DFT results

## C<sub>3</sub>O<sub>8</sub>Sn in C2/m
PBE results
mean distance from the C site to its 6 nearest neighbours: 1.852 Å